{"compound": "ZrSn3TeSe7", "space_group": "Pm", "method": "rev-vdW-DF2", "remark": "doubtful: it includes the strain energy of another functional's geometry", "mixing energy relative to ZrSn3Se8 and ZrSn3Te8 in the P2/m structure [meV atom⁻¹]": 6.105}